Computed values

Formula; Space group; System; Theory; Remark; Result
ZnSiN2; P3m1; Ge substituting for N (next to 3 Si and 1 Zn), 1 in 18; GGA-PBE; -; "lattice parameter a 3.121 Å; c 5.364 Å; mean distance between the dopant and its 4 nearest neighbours 2.251 Å; lattice volume change on a per-atom basis 5.283 %"
Co1 Pd1; P3m1, No. 156; Co-site Fe (site 1 of 4), 25% Fe; GGA-PBEsol; -; "lattice parameter a 2.652 Å; c 16.86 Å; mean distance between the dopant and its 12 nearest neighbours 2.640 Å; lattice volume change on a per-atom basis 0.923 %"
ordered Cd0.5Hg0.5Te; R3m, No. 160; -; r²SCAN; -; "lattice parameter a 4.647 Å; c 22.72 Å; density 6.661 g/cm3; mean nearest-neighbor separation 2.842 Å; minimum interatomic distance 2.839 Å"
SnMoSe4; P-6m2; In substituting for Sn, 1 in 4; rev-vdW-DF2; -; "lattice parameter a 3.530 Å; c 12.70 Å; mean distance between the dopant and its 6 nearest neighbours 2.718 Å; lattice volume change on a per-atom basis -0.358 %"
Ag1 Bi2 Ir1 Lu2; R3m, No. 160; -; GGA-PBEsol; -; "lattice parameter a 4.683 Å; c 22.87 Å"
WTiMo2Te8; Cm; Bi substituting for Te (site 2 of 4), 1 in 16; rVV10; -; "lattice parameter a 7.246 Å; unit-cell edge length b 28.66 Å; c 3.584 Å; mean distance between the dopant and its 3 nearest neighbours 3.014 Å; lattice volume change on a per-atom basis 0.226 %"
InGa4P2As3; R3m; Bi substituting for As (next to 3 Ga and 1 In), 8.33% Bi; GGA-PBE; -; "lattice parameter a 4.080 Å; c 50.16 Å; mean distance between the dopant and its 4 nearest neighbours 2.711 Å; lattice volume change on a per-atom basis 1.868 %"
InGaAlN3; Cm; -; GGA-PBE; -; "lattice parameter a 12.21 Å; unit-cell edge length b 3.290 Å; c 7.835 Å"
In2GaAsSb2; P3m1; -; r²SCAN; -; "lattice parameter a 4.436 Å; c 10.88 Å; density 5.533 g/cm3; mean nearest-neighbor separation 2.661 Å; minimum interatomic distance 2.638 Å"
HfThSi2O8; I-4m2; N substituting for O (site 1 of 2), 1 in 24; GGA-PBEsol; -; "lattice parameter a 6.882 Å; c 6.131 Å; mean dopant–nearest-neighbour distance 1.705 Å; lattice volume change on a per-atom basis 0.424 %"
Al6 Ta1 Ti1; Cmmm, No. 65; under +1.5% of biaxial strain in the (001) plane ({110} on the underlying tetragonal axes); LDA; -; "lattice parameter a 5.435 Å; unit-cell edge length b 8.615 Å; c 5.344 Å"
beta-manganese(II) pyrovanadate; -; Mn-site Cu, 1 in 6; GGA-PBE; not the ground state; "lattice parameter a 7.110 Å; unit-cell edge length b 8.425 Å; c 5.095 Å; mean distance between the dopant and its 6 nearest neighbours 2.313 Å; lattice volume change on a per-atom basis 3.853 %"
O10 Ta3 V1; P-4, No. 81; -; GGA-PBEsol; -; "lattice parameter a 6.942 Å; c 3.960 Å"
Al3 Ru1 Ti2; I-4m2, No. 119; Al-site Ge (next to 6 Al and 6 Ti), 16.7% Ge; GGA-PBEsol; -; "lattice parameter a 4.009 Å; c 22.76 Å; mean distance between the dopant and its 12 nearest neighbours 2.863 Å; lattice volume change on a per-atom basis -0.393 %"
B4 Th1 Ti1; Cmmm, No. 65; Th-site Lu, 1 in 4; r²SCAN; -; "lattice parameter a 7.544 Å; unit-cell edge length b 9.656 Å; c 3.672 Å; mean distance between the dopant and its 18 nearest neighbours 2.872 Å; lattice volume change on a per-atom basis -2.454 %"
ordered HgS0.5Se0.5; P3m1, No. 156; -; GGA-PBE; -; "lattice parameter a 4.336 Å; c 7.100 Å; density 7.358 g/cm3; mean nearest-neighbor separation 2.630 Å; minimum interatomic distance 2.603 Å"